Calculated properties

| compound | system | theory | remark | result |
|---|---|---|---|---|
| amorphous In-Ga-Zn-O (In:Ga:Zn = 1:4:1) | O atom (bonded to 3 Ga; 3.94 Å from the defect) at interstitial H (charge +1; as a hydroxyl; nearest metals Ga at 2.5 Å, Ga at 2.6 Å, Ga at 2.6 Å, Ga at 3.1 Å and Ga at 3.2 Å) | LAK on r²SCAN geometries | such values missed their lab check; a learned potential made the glass | quadrupole coupling C_Q of ¹⁷O 4.55 MHz |
| non-crystalline Ga-Zn oxide of metal composition Ga:Zn = 5:1 | O atom (bonded to 3 Ga; 2.97 Å from the defect) at an O vacancy (charge +2; the missing O was bonded to 3 Ga; nearest metals Ga at 1.9 Å, Ga at 2.6 Å, Ga at 2.8 Å, Ga at 3.0 Å and Ga at 3.0 Å) | DFT (r2SCAN) | such values missed their lab check; a learned potential made the glass; includes a lasting rearrangement of the glass | quadrupole coupling C_Q of ¹⁷O 5.05 MHz; field-gradient asymmetry η 0.34 |
| non-crystalline Ga-Zn oxide of metal composition Ga:Zn = 2:1 | O atom (bonded to 2 Ga and 2 Zn; 3.94 Å from the defect) at interstitial H (charge +1; as a hydroxyl; nearest metals Ga at 2.3 Å, Zn at 2.5 Å, Zn at 2.5 Å, Ga at 2.9 Å and Ga at 3.1 Å) | DFT (r2SCAN) | such values missed their lab check; a learned potential made the glass | quadrupole coupling C_Q of ¹⁷O -3.43 MHz; field-gradient asymmetry η 0.29 |
| non-crystalline In-Zn oxide of metal composition In:Zn = 1:1 | O atom (bonded to 2 In and 2 Zn; 2.74 Å from the defect) at an O vacancy holding one H (charge +1; as H on metal; the missing O was bonded to 1 In and 3 Zn; nearest metals In at 1.8 Å, Zn at 2.1 Å, Zn at 2.3 Å, Zn at 3.1 Å and Zn at 3.3 Å) | HSE06 on r²SCAN geometries | such values missed their lab check; a learned potential made the glass; includes a lasting rearrangement of the glass | quadrupole coupling C_Q of ¹⁷O -0.71 MHz |
| amorphous In-Ga-Zn-O (In:Ga:Zn = 2:3:1) | O atom (bonded to 3 Ga at 1.83 to 1.96 Å), defect-free quenched configuration #3 | HSE06 on r²SCAN geometries | such values missed their lab check; a learned potential made the glass | quadrupole coupling C_Q of ¹⁷O 4.34 MHz |